Computed values

α-quartz SiO2(0001) with a geminal silanol density of 9.7 × 10^14 OH/cm², etch step (*O)2Si(OH)2 + HF(g) + NH3(g) → (*O)SiF(OH)2 + *OH + NH3(g) (HF breaking the Si-O back bond, with NH3 as the proton's relay), 1.44 nm² cell by ωB97M-V//r2SCAN+rVV10 (remark: r2SCAN+rVV10 missed its lab check on barriers; a lower path may exist) -> Ea from the adsorbed state 1.42 eV